CH₄* on CH₃-precovered Rh(111), 6.0 CH₃ nm⁻², supercell area of 1.01 nm²; rev-vdW-DF2 (remark: the search may have missed a lower arrangement of the layer); internal C-H bond length of the adsorbate: 1.10 Å
Al(CH3)Br2 adsorbed on Al/Sc-terminated Al3Sc(111); rev-vdW-DF2 (remark: some starts fell apart, so it may be short-lived); internal C-H bond length of the adsorbate: 1.10 Å
CH4 adsorbed on Ru(0001) precovered with 6.9 CH3 per nm², 1.02 nm² cell; rev-vdW-DF2; internal C-H bond length of the adsorbate: 1.10 Å
adsorbed CH₃CH(CH₃)NC(CH₃)NC(CH₃)CH₃ on Co/Si-terminated CoSi(100); rev-vdW-DF2; internal C-H bond length of the adsorbate: 1.14 Å
MoO(PhEt) adsorbed on Mo(110), PhEt: ethylbenzene; rev-vdW-DF2; internal C-H bond length of the adsorbate: 1.16 Å; internal Mo-O bond length of the adsorbate: 2.08 Å
SiF₃CH₃ adsorbed on Si-terminated t-WSi₂(112); rev-vdW-DF2; internal C-H bond length of the adsorbate: 1.10 Å; internal C-Si bond length of the adsorbate: 1.83 Å; internal Si-F bond length of the adsorbate: 1.59 Å
Ta(CH₃)₃Cl₂/ε-TaN(10-11) (N-terminated surface); rev-vdW-DF2 (remark: some starts fell apart, so it may be short-lived); internal C-H bond length of the adsorbate: 1.15 Å; longest Ta-Cl bond length in the adsorbate: 2.66 Å
C₂H₆/PtSi(011), Si-terminated, axes b < a < c; rev-vdW-DF2; internal C-H bond length of the adsorbate: 1.10 Å; C–C bond length in the adsorbate: 1.52 Å
SiH₃CH₃ adsorbed on the Si-terminated CoSi₂(111) surface; rev-vdW-DF2; internal C-H bond length of the adsorbate: 1.10 Å; internal C-Si bond length of the adsorbate: 1.88 Å; longest Si-H bond length in the adsorbate: 1.50 Å